Calculated properties

LDA predicts that the (010) surface of MgHg₂SSe₂ (No. 36) (d_slab = 10.9 Å) has an IP of 5.77 eV.
HISS+SOC predicts that the (100) surface of Cs₂AgAuCl₆ (No. 139) (d_slab = 7.2 Å) has an IP of 7.53 eV.
HSE06 predicts that the (110) surface of ordered AlP₀.₅As₀.₅ (No. 122) (d_slab = 7.9 Å) has an IP of 6.07 eV.
r2SCAN gives an atomically thin sheet of TiP₂S₆ (No. 146) (number of layers: 2) an IP of 6.65 eV.
N12 predicts that the (010) surface of SnGeSeTe (No. 9) (d_slab = 12.6 Å) has an IP of 4.37 eV.
LDA predicts that the (010) surface of Ga₄NP₂As (No. 8) (d_slab = 9.3 Å) has an IP of 5.47 eV.
mTASK predicts that the (110) surface of cadmium germanium nitride (No. 122) (d_slab = 8.6 Å) has an IP of 5.33 eV.
PBEsol+D3 predicts that the (001) surface of K₄InBr₅ (No. 87) (d_slab = 6.5 Å) has an IP of 5.28 eV.
HSE06 gives Li substituting for Zn in a sheet of ZnMoO4 (1 in 6) (remark: doubtful) an IP of 8.94 eV.
PBEsol gives the (100) surface of InGaPSb (No. 25) (d_slab = 18.9 Å) an IP of 4.47 eV.
HSE12s predicts that the (112̄0) surface of RbAuTe (No. 194) (d_slab = 7.0 Å) has an IP of 4.75 eV.
r²SCAN+rVV10 gives the (010) surface of Cu₂ZnSiSSe₃ (No. 8) (d_slab = 11.5 Å) an IP of 5.52 eV.
LDA gives the (11-20) surface of KLaS2 (R-3m) (4.2 Å film) an IP of 4.95 eV.
WC predicts that the (110) surface of SrScCuTe₃ (No. 63) (d_slab = 4.0 Å) has an IP of 4.63 eV.
PBEsol+D3 predicts that the (110) surface of SrCaHgAs₂ (No. 36) (d_slab = 12.7 Å) has an IP of 2.73 eV.
HSE06 predicts that the (010) surface of InSb₂Se (No. 2) (d_slab = 13.9 Å) has an IP of 5.11 eV.
HISS gives the (010) surface of ordered PbS₀.₆Te₀.₄ (No. 166) (d_slab = 8.7 Å) an IP of 5.08 eV.
r2SCAN gives the (010) surface of Pb4SnSSe4 (C2/m) (4.3 Å film) an IP of 4.81 eV.
HSE06 predicts that the (100) surface of LuAgTe₂ (No. 113) (d_slab = 6.9 Å) has an IP of 6.02 eV.
rev-vdW-DF2 predicts that a sheet of InGaSSe (Cm) (2 layers) (remark: doubtful) has an IP of 5.64 eV.
LDA predicts that the (112̄0) surface of MoZnInF₆ (No. 149) (d_slab = 11.0 Å) has an IP of 4.44 eV.
HISS gives the (001) surface of Sr₂CrN₃ (No. 2) (d_slab = 18.1 Å) an IP of 4.30 eV.
HISS gives the (101) surface of MgGa2Te4 (I-42m) (21.4 Å film) an IP of 6.12 eV.
r²SCAN+rVV10 gives the (100) surface of perovskite LuGaO₃ (No. 62) (d_slab = 11.0 Å) an IP of 6.55 eV.